First-principles data

the reaction Rh(acac)(cod)* → Rh(acac)* + cod* on Rh(111) precovered with 5.1 H per nm², 1.57 nm² cell, acac: acetylacetonate, cod: 1,5-cyclooctadiene | rev-vdW-DF2 (remark: this method missed its lab check on clean surfaces' barriers; the clean surface's value is doubtful; only an estimate, as no saddle converged; it binds differently on the clean surface) | change in transition-state energy from the clean surface, with both energies relative to the gas: 0.48 eV
SiCl4* → SiCl3* + Cl* on NiSi(111) (Ni/Si-terminated) with 1.9 nm⁻² of preadsorbed N,N'-dimethylacetamidinate, 1.54 nm² cell, Me-amd: N,N'-dimethylacetamidinate | rev-vdW-DF2 (remark: this method missed its lab check on clean surfaces' barriers; the search may have missed a lower arrangement of the layer; the saddle is mainly another motion than the bond's breaking; the clean surface's cell may differ in width) | change in transition-state energy from the clean surface, with both energies relative to the gas: -0.03 eV